First-principles data

B2O6RaTi [#166]; r²SCAN; energy separation between the two highest valence bands 0.35 eV